{"formula": "Ca2GeO4", "sg": "P21/c", "xc": "GGA-PBEsol", "formation energy [eV/atom]": -2.64}